DFT results

At the rev-vdW-DF2 level, the reaction CH3CO* → CH3C* + O* on Ni/Si-terminated NiSi(111) shows a length of the breaking C-O bond in the transition state of 1.98 Å, a magnitude of the TS imaginary frequency with the slab atoms held fixed of 314 cm⁻¹, a Bader charge on the adsorbate in the transition state (net) of -2.10 e and a zero-point energy correction to the forward activation energy of -0.05 eV.
At the rev-vdW-DF2 level, CCCHCHCHCHCHO(a) → CHCHCHCHCHCC(a) + O(a) on the Cu(111) facet shows a length of the breaking C-O bond in the transition state of 1.96 Å, a magnitude of the TS imaginary frequency with the slab atoms held fixed of 346 cm⁻¹, a Bader charge on the adsorbate in the transition state (net) of -1.41 e and a zero-point energy correction to the forward activation energy of -0.06 eV.
According to rev-vdW-DF2, CH₃O_ads → CH₃_ads + O_ads on silicon-terminated NbSi₂(10-12) (remark: a structure isn't fully relaxed; the surface itself rearranges) has a length of the breaking C-O bond in the transition state of 2.10 Å, a magnitude of the TS imaginary frequency with the slab atoms held fixed of 419 cm⁻¹, a Bader charge on the adsorbate in the transition state (net) of -1.17 e and a zero-point energy correction to the forward activation energy of -0.14 eV.
According to rev-vdW-DF2, COH* → OH* + C* on N/Ti-terminated TiN(100) has a length of the breaking C-O bond in the transition state of 1.90 Å, a magnitude of the TS imaginary frequency with the slab atoms held fixed of 270 cm⁻¹, a Bader charge on the adsorbate in the transition state (net) of -0.36 e and a zero-point energy correction to the forward activation energy of -0.06 eV.
At the rev-vdW-DF2 level, COH* → OH* + C* on O/Rh(111) (O precoverage = 6.0 nm⁻²) (lateral cell area: 1.01 nm²) shows a length of the breaking C-O bond in the transition state of 2.19 Å, a magnitude of the TS imaginary frequency with the slab atoms held fixed of 171 cm⁻¹, a Bader charge on the adsorbate in the transition state (net) of -0.58 e and a zero-point energy correction to the forward activation energy of -0.06 eV.
At the rev-vdW-DF2 level, the reaction CO* → C* + O* on Si-terminated PtSi(011) (axes b < a < c) (remark: the surface itself rearranges; a much lower path may exist) shows a length of the breaking C-O bond in the transition state of 2.20 Å, a magnitude of the TS imaginary frequency with the slab atoms held fixed of 335 cm⁻¹, a Bader charge on the adsorbate in the transition state (net) of -2.07 e and a zero-point energy correction to the forward activation energy of -0.05 eV.
According to rev-vdW-DF2, CH₂CO(a) → CH₂C(a) + O(a) on the Mo(111) facet has a length of the breaking C-O bond in the transition state of 1.71 Å, a magnitude of the TS imaginary frequency with the slab atoms held fixed of 419 cm⁻¹, a Bader charge on the adsorbate in the transition state (net) of -1.61 e and a zero-point energy correction to the forward activation energy of -0.08 eV.
According to rev-vdW-DF2, the dissociation of adsorbed CHOH into adsorbed CH and OH on the Si-terminated Mo₃Si(110) surface has a length of the breaking C-O bond in the transition state of 1.97 Å, a magnitude of the TS imaginary frequency with the slab atoms held fixed of 382 cm⁻¹, a Bader charge on the adsorbate in the transition state (net) of -1.31 e and a zero-point energy correction to the forward activation energy of -0.08 eV.
At the rev-vdW-DF2 level, CHCHO(a) → C₂H₂(a) + O(a) on the Ru(10-11) facet shows a length of the breaking C-O bond in the transition state of 1.79 Å, a magnitude of the TS imaginary frequency with the slab atoms held fixed of 453 cm⁻¹, a Bader charge on the adsorbate in the transition state (net) of -1.05 e and a zero-point energy correction to the forward activation energy of -0.08 eV.
According to rev-vdW-DF2, the cleavage of one O atom from adsorbed HCHO to form CH₂* and O* on the Sc/Si termination of ScSi(010) (axes chosen so that c < a < b) has a length of the breaking C-O bond in the transition state of 2.00 Å, a magnitude of the TS imaginary frequency with the slab atoms held fixed of 528 cm⁻¹, a Bader charge on the adsorbate in the transition state (net) of -1.54 e and a zero-point energy correction to the forward activation energy of -0.07 eV.
According to rev-vdW-DF2, CH₂CHCH₂O(a) → CH₂CHCH₂(a) + O(a) on the Co(0001) facet has a length of the breaking C-O bond in the transition state of 1.93 Å, a magnitude of the TS imaginary frequency with the slab atoms held fixed of 443 cm⁻¹, a Bader charge on the adsorbate in the transition state (net) of -1.03 e and a zero-point energy correction to the forward activation energy of -0.07 eV.
According to rev-vdW-DF2, dissociation of adsorbed CH₂CO into adsorbed CH₂C and an adsorbed O atom on Si-terminated IrSi(011) (axes b < a < c) has a length of the breaking C-O bond in the transition state of 2.17 Å, a magnitude of the TS imaginary frequency with the slab atoms held fixed of 85 cm⁻¹, a Bader charge on the adsorbate in the transition state (net) of -2.14 e and a zero-point energy correction to the forward activation energy of -0.06 eV.